Simulation summary

crystal & space group & system & method & ionisation energy [eV] \\
\hline
N1 Na5 O4 W1(110) surface & Cmc2$_1$ & outermost layer half a plane of Na, subsurface N, O, half a plane of Na and NaWO, from the bulk band edges & DFT-HSE06 & 4.83 \\
half-Heusler YNiSb(111) surface & - & outermost layer Sb, subsurface Ni, from the bulk band edges & DFT-HSE06 & 5.11 \\
rutile-type NiF$_2$(100) surface & - & outermost layer F, subsurface Ni, from the bulk band edges & r2SCAN+U & 8.87 \\
O8 P2 W1(201) surface & C2/m & outermost layer O, subsurface 2 O, P (out of OP), half a plane of W, O (out of OP), 2 O and O, from the bulk band edges & DFT-HSE06 & 8.64 \\
half-Heusler TiRhSb & F-43m & (111) surface, ending in Sb over Rh, from the bulk band edges & DFT-r2SCAN & 4.90 \\
delta-Y$_2$S$_3$(001) surface & - & outermost layer YS, subsurface S, from the bulk band edges & DFT-HSE06 & 5.70 \\
Ag2MgSnS4 & P-42m & (001) surface, ending in half a plane of Ag over 2 S, from the bulk band edges & DFT-HSE06 & 5.82 \\
SiN2 & Pa-3 & (210) surface, ending in half a plane of N over half a plane of Si, half a plane of N, half a plane of N, half a plane of Si, half a plane of N and N, from the bulk band edges & DFT-HSE06 & 7.11 \\